{"compound": "freestanding anatase (I41/amd) TiO2 (112) slab with 6 cation layers", "system": "with 1 HF taken up on each face per 29 Å² cell", "method": "r2SCAN+rVV10", "remark": "not checked against measurements; these methods wrongly put other TiO2 phases below rutile", "formation energy from bulk rutile (P42/mnm) and free HF molecules at 0 K [meV per cation]": 65.7, "bulk energy of the corresponding polymorph with respect to rutile (P42/mnm) [meV per cation]": -4.3}